According to DFT (r2SCAN), Ba2Cu3 [R-3m, #166] has a bulk modulus of 31 GPa. At the r²SCAN+rVV10 level, Cs2TcBr5F [I4mm] shows a hole mass (in the ab plane) of 4.4 m_e and a hole mass (along c) of 3.9 m_e. At the r²SCAN+rVV10 level, Na2TlGdI6 [C2] shows a formation energy of -1.35 eV/atom. At the r²SCAN+rVV10 level, Cu2MnTe3 [P21/m, #11] shows an electrons per atom (filled shells, Te 5p) of 4.5 and a band centre from the Fermi level (filled shells, Te 5p) of -2.96 eV. At the DFT (r2SCAN) level, MgRh6Sb4 [P-6m2, #187] shows a permittivity at 633 nm (ε1) of 4.3 and a permittivity at 633 nm (ε2) of 17. According to DFT (r2SCAN), Ca2GaTcO6 [P21/c] has a magnetisation of 0.21 T and a spin polarisation at Fermi level of 100 %. At the DFT (r2SCAN) level, MnFeB [Cmcm, #63] shows a mean Bader basin volume (Mn) of 9.3 Å³, a mean Bader basin volume (Fe) of 11.6 Å³ and a mean Bader basin volume (B) of 7.6 Å³. According to r²SCAN+rVV10 shifted to the HSE06 gap, BaGdAgSe2S [Cmcm, #63] has a calculated onset above band gap of 0.54 eV, an onset of direct absorption at 10 per μm of 3.33 eV, a direct absorption at 589 nm of 0.00 per μm and an efficiency of an ideal solar cell 0.5 μm thick by direct absorption of 6.7 %. At the r²SCAN+rVV10 level, K3SnTe3 [P21/c, #14] shows a gap slope with pressure of 15.3 meV/GPa, a calculated gap slope with log volume of -0.24 eV, a calculated least direct gap slope with log volume of -0.13 eV and a hydrostatic bulk modulus of 15.6 GPa. At the DFT (r2SCAN) level, Tl3VO4 [Imm2, #44] shows an elastic constant (C44) of 9.7 GPa, an elastic constant (C55) of 9.7 GPa and an elastic constant (C66) of 10.2 GPa. According to r²SCAN+rVV10, C6H5N3O3 [P21/c, #14] has an electron density of states mass of 10 m_e, an effective density of conduction states at 300 K of 8.2e+20 per cm³, a distance to the next conduction band of 0.00 eV, a hole mass of 46 m_e, a hole density of states mass of 18 m_e and an effective density of valence states at 300 K of 1.9e+21 per cm³. According to r²SCAN+rVV10, La6CoI10 [P-1, #2] has an electrons per atom (filled shells, La 5d) of 2.0, a band centre from the valence band top (filled shells, La 5d) of -2.71 eV, an electrons per atom (filled shells, La 4f) of 0.2, a band centre from the valence band top (filled shells, La 4f) of -2.34 eV, an electrons per atom (filled shells, Co 3d) of 7.7 and a band centre from the valence band top (filled shells, Co 3d) of -1.90 eV. At the r²SCAN+U shifted to the HSE06 gap level, SrMn(SO4)2 [R-3, #148] shows an onset of direct absorption at 1 per μm of 7.60 eV, a calculated onset above band gap of 1.31 eV, an onset of direct absorption at 10 per μm of 8.06 eV, a direct absorption at 589 nm of 0.00 per μm and an efficiency of an ideal solar cell 0.5 μm thick by direct absorption of 0.0 %. At the r²SCAN+rVV10 level, CsCuS6 [P-1] shows a hole mass (at 8° from [101]) of 1.3 m_e, a hole mass (at 25° from the normal to the bc plane) of 2.0 m_e and a hole mass (normal to the ac plane) of 3.7 m_e. According to DFT (r2SCAN), FeCo6Al5 [Cmmm, #65] has a resistivity times mean free path along worst axis of 70.5 ×10⁻¹⁶ Ω m². At the r²SCAN+U level, KFe(CO3)(PO4) [P21, #4] shows a formation energy of -1.91 eV/atom. According to r²SCAN+U, Sr2CoRuO6 [C2/m, #12] has an elastic constant (C44) of 65.1 GPa, an elastic constant (C55) of 89.0 GPa, an elastic constant (C66) of 56.5 GPa, an elastic constant (C15) of -2.0 GPa, an elastic constant (C25) of -3.8 GPa and an elastic constant (C35) of 0.5 GPa. At the r²SCAN+rVV10 level, ordered La2Br2.5Cl0.5 [C2/m, #12] shows a reflectance (450 nm) of 21 %, a reflectance (550 nm) of 33 %, a reflectance (633 nm) of 44 % and a reflectance (650 nm) of 46 %. At the r²SCAN+rVV10 level, Ca7PoBr12 [R-3] shows a formation energy of -2.20 eV/atom. According to DFT (r2SCAN), Pd9PtSn2 [P4/mmm] has a nearest neighbours (Pd–Sn) of 2.78 Å, a nearest neighbours (Pd–Pd) of 2.79 Å and a nearest neighbours (Pd–Pt) of 2.79 Å. According to DFT (r2SCAN), YSc2Zn [Immm] has a formation energy of -0.17 eV/atom. At the r²SCAN+rVV10 level, TlHgRuCl6 [C2, #5] shows a sizes of spin moments (with spin-orbit coupling, Ru) of 0.71 μB and a net spin moment (with spin-orbit coupling) of 0.99 μB per formula unit. According to r²SCAN+rVV10, C12H14AgF6N6Sb [C2/c] has a distance to the next valence band of 0.00 eV. According to r²SCAN+U+rVV10, V(C4O4)(OH)·3H2O [P-1, #2] has a net magnetic moment of 0.10 μB/atom.